Calculations on N on C's site next to S on C's site in 4H-SiC (P63mc) (4H polytype, charge 0, spin 1/2, on the hexagonal site of C and the quasi-cubic site of C, about Cs symmetry, nucleus: C with 4 Si at 1.89 to 1.90 Å, 3.56 Å from the atom with the most spin) with PBEsol on HSE06 geometries (remark: probably depends on the cell's size) yield a carbon-13 contact hyperfine coupling of 35.4 MHz, an axial component b of the carbon-13 hyperfine tensor (A∥ = a + 2b) of 0.08 MHz and a ∫(ρ↑ − ρ↓) dV over the atom's Voronoi cell of 0.007 electrons.